First-principles data

Within r²SCAN + dilute-defect thermodynamics, Al6Re (space group #63) (0.2 at.% excess Al) (remark: this method missed its lab check on diffusion in compounds; a lower path may exist; may depend on the cell's size) is found to have an effective activation energy for divacancy-mediated diffusion along the b axis at 300 °C (formation + migration) of 4.67 eV.
Al3Hf (space group I4/mmm) (0.2 at.% excess Hf, D022 structure) was studied in RPBE + dilute-defect thermodynamics (remark: the same calculation in r2SCAN missed its lab check on diffusion in compounds; a lower path may exist), where its Q_eff for c-axis diffusion via divacancies at 300 °C, E_f + Em equals 6.08 eV and its effective activation energy of Hf interstitial diffusion along the c axis at 300 °C (formation + migration) equals 3.66 eV.